DFT results

* Cs1 Np3 O12 Rb2 [No. 166]: r²SCAN mean Bader effective charge Q_B of Cs 0.88 e, mean Bader effective charge Q_B of Rb 0.92 e, mean Bader effective charge Q_B of Np 2.96 e, mean Bader effective charge Q_B of O -0.97 e
* Al3 Ga5 Sr2 [No. 72]: r²SCAN interband part of Im ε(ω) at a photon energy of 0.5 eV 45, interband part of Im ε(ω) at a photon energy of 0.75 eV 31, interband part of Im ε(ω) at a photon energy of 1 eV 20, interband part of Im ε(ω) at a photon energy of 1.25 eV 20, interband part of Im ε(ω) at a photon energy of 1.5 eV 24, interband part of Im ε(ω) at a photon energy of 2 eV 28
* NaLi2Np3S6 [C2/m]: r²SCAN shifted to the HSE06 gap index of refraction for b-polarized light (589 nm) 2.98, principal index of refraction at λ = 589 nm with vibration direction 37° from c 2.81, refractive index at 589 nm in a direction 26° from the a axis 2.51
* Pt2 Sn1 Y2 [No. 65]: r²SCAN electron occupation of the 4d subshell per yttrium atom 2.0, mean energy of the filled yttrium 4d states measured from the Fermi level -2.89 eV, electron occupation of the 5d subshell per platinum atom 9.0, mean energy of the filled platinum 5d states measured from the Fermi level -3.52 eV, electron occupation of the 5s subshell per tin atom 1.4, mean energy of the filled tin 5s states measured from the Fermi level -7.70 eV
* Al5 Ni1 Ru4 [No. 123]: r²SCAN NN Ru–Al separation 2.53 angstrom, NN Ni–Al separation 2.54 angstrom
* At1 Fr1 Mn1 O6 [No. 149]: r²SCAN+U electron density-of-states effective mass 1.1 m_e, effective conduction band density of states (300 K) 2.9e+19 per cm³, energy distance to the next-lowest conduction band with the same spin orientation 0.53 eV, valence-band hole effective mass 27 m_e, density of states effective mass of holes 17 m_e, effective DOS N_v (T = 300 K) 1.7e+21 per cm³
* Ni2 S1 Se1 [No. 35]: r²SCAN mean Bader effective charge Q_B of Ni 0.46 e, mean Bader effective charge Q_B of Se -0.36 e, mean Bader effective charge Q_B of S -0.56 e
* Pb4Bi2S7 [R-3m]: r²SCAN+rVV10 energy above the ground-state hull 18 meV per atom, crystal binding energy relative to isolated atoms 3.57 eV per atom, calculated density 7.19 g/cm^3, formation energy with SOC -0.450 eV per atom
* Al1 Au2 Zr3 [No. 227]: r²SCAN NN Au–Al separation 2.71 angstrom, NN Zr–Au separation 2.87 angstrom
* Au5 La1 S4 [No. 2]: r²SCAN C24 -7.8 GPa, C25 8.6 GPa, C26 -15.2 GPa, C34 -0.6 GPa, C35 6.4 GPa, C36 -3.3 GPa
* Cs2HgSe2 [Pbam]: r²SCAN+rVV10 energy offset between the first and second valence bands 0.00 eV
* Mg2 S1 Te1 [No. 156]: HSE06 calculated E_g^dir 2.40 eV, calculated E_g (with SOC) 2.11 eV, calculated direct band gap with SOC 2.11 eV
* As3 Ba8 I4 P1 [No. 166]: r²SCAN+rVV10 principal component of the electric field gradient at the arsenic site 3.05 ×10²¹ V/m², quadrupole asymmetry parameter for arsenic 0.13, abs(C_Q) for As 22.9 MHz, max. NQR freq. (As) 11.5 MHz, principal component of the electric field gradient at the phosphorus site 1.21 ×10²¹ V/m², quadrupole asymmetry parameter for phosphorus 0.00
* F6 Ni1 Rb2 Sn1 [No. 225]: r²SCAN+U enthalpy of formation -2.6 eV per atom
* Bi1 In1 Ni2 Ti2 [No. 122]: r²SCAN with spin–orbit coupling r2SCAN gap with SOC 0.46 eV
* Ba2MgO2Cl2 [I4/mmm]: r²SCAN mean Bader effective charge Q_B of Ba 1.54 e, mean Bader effective charge Q_B of Mg 1.74 e, mean Bader effective charge Q_B of O -1.57 e, mean Bader effective charge Q_B of Cl -0.84 e